Simulation summary

formula & symmetry & functional & result \\
\hline
V2Mn4GeSi & P4/mmm & PET-OMat-S (machine-learned potential) & shear modulus (Hill average) 94.79 GPa; Young's modulus (Hill average) 244.1 GPa; elastic constant C11 310.1 GPa; elastic constant C12 110.8 GPa; elastic constant C13 129.9 GPa; elastic constant C33 371.8 GPa \\
tetragonal Ti$_{2}$MnFeNi$_{2}$Al$_{2}$ & P$\bar{4}$m2, no. 115 & MACE-MPA-0 (machine-learned potential) & shear modulus (Hill average) 79.12 GPa; Young's modulus (Hill average) 201.5 GPa; elastic constant C11 267.1 GPa; elastic constant C12 68.88 GPa; elastic constant C13 109.5 GPa; elastic constant C33 223.0 GPa \\
orthorhombic Ga$_{2}$GeTe & Aem2, no. 39 & MACE-MPA-0 (machine-learned potential) & shear modulus (Hill average) 18.97 GPa; Young's modulus (Hill average) 49.16 GPa; highest zone-centre vibration of the computed cell 230.8 cm⁻¹; energy relative to the I-42d order 19.31 meV/atom; Poisson's ratio (Hill average) 0.295; longitudinal speed of sound in a polycrystal 3.558 km/s \\
rhombohedral Ga$_{3}$Al$_{2}$N$_{4}$P & R3m, no. 160 & PET-OMAD-S (machine-learned potential) & shear modulus (Hill average) 76.14 GPa; Young's modulus (Hill average) 195.9 GPa; elastic constant C11 255.7 GPa; elastic constant C12 101.7 GPa; elastic constant C13 85.68 GPa; elastic constant C33 325.4 GPa \\